Simulation summary

## Zr3SiN (Cmcm)
r²SCAN results
phonon-limited resistivity at 300 K: 31.9 μΩ cm

## SrAg2As2 (I4/mmm)
GGA-PBEsol results
phonon-limited resistivity at 300 K: 76.8 μΩ cm